Calculated properties

AgCuSb2Se4 [P21/m] by MPB, on r2SCAN with the gap of HSE06 -> least pitch of two waveguides at 1550 nm 890 nm
orthorhombic GeB3 [Imma] by MPB, on r2SCAN with the gap of HSE06 -> least pitch of two waveguides at 1550 nm 1058 nm